At the DD-RSH-CAM level, the N vacancy in beta-Si3N4 (space group P63/m, No. 176) (on the 2c lattice site with fractional coordinates 1/3, 2/3, 0.25) (remark: further charges may be stable) shows a (1+/0) defect level above the top of the valence band of 3.59 eV, a (1+/0) defect level below the bottom of the conduction band of 3.33 eV, a (0/1-) defect level above the top of the valence band of 4.00 eV, a (0/1-) defect level below the bottom of the conduction band of 2.92 eV, a (1-/2-) defect level above the top of the valence band of 6.02 eV and a (1-/2-) defect level below the bottom of the conduction band of 0.90 eV.

At the r2SCAN with HSE06 band edges level, an interstitial H atom in Mg2SiO4 (space group Cmc21, No. 36) shows a (1+/1-) defect level above the top of the valence band of 4.43 eV and a (1+/1-) defect level below the bottom of the conduction band of 2.31 eV.

At the HSE06 level, a substitutional vanadium impurity at the La site in La4Si2O7Se3 (space group I41/amd, No. 141) (16h site at (0, 0.01, 0.33)) shows a (0/1-) defect level above the top of the valence band of 0.88 eV, a (0/1-) defect level below the bottom of the conduction band of 2.45 eV, a (1-/2-) defect level above the top of the valence band of 3.31 eV and a (1-/2-) defect level below the bottom of the conduction band of 0.02 eV.

At the DD-RSH-CAM level, a substitutional Mo impurity at the As site in Cd3(AsO4)2 (space group P21/c, No. 14) (crystallographic site 4e, x/a = 0.39, y/b = 0.09, z/c = 0.19) shows a (1+/0) defect level above the top of the valence band of 5.30 eV and a (1+/0) defect level below the bottom of the conduction band of 0.04 eV.

According to r2SCAN+rVV10 with HSE06 band edges, a substitutional N impurity at the Te site in Zn2TeSe (space group P3m1, No. 156) has a (0/1-) defect level above the top of the valence band of 0.08 eV and a (0/1-) defect level below the bottom of the conduction band of 1.42 eV.

According to HSE06, an interstitial Fe atom in t-ZrO2 (remark: further charges may be stable) has a (4+/3+) defect level above the top of the valence band of 1.81 eV, a (4+/3+) defect level below the bottom of the conduction band of 3.92 eV, a (3+/2+) defect level above the top of the valence band of 2.52 eV, a (3+/2+) defect level below the bottom of the conduction band of 3.20 eV, a (1+/0) defect level above the top of the valence band of 5.24 eV and a (1+/0) defect level below the bottom of the conduction band of 0.48 eV.

At the HSE06 level, a Sb-on-Co antisite defect in CoSbS3 (space group Pnma, No. 62) shows a (2+/1+) defect level above the top of the valence band of 0.48 eV and a (2+/1+) defect level below the bottom of the conduction band of 0.57 eV.

At the r2SCAN+rVV10 with HSE06 band edges level, a substitutional S impurity at the N site in C9H5N3 (space group P21/c, No. 14) (crystallographic site 4e, x/a = 0.38, y/b = 0.67, z/c = 0.72) shows a (1+/0) defect level above the top of the valence band of 1.14 eV, a (1+/0) defect level below the bottom of the conduction band of 1.99 eV, a (0/1-) defect level above the top of the valence band of 3.03 eV and a (0/1-) defect level below the bottom of the conduction band of 0.09 eV.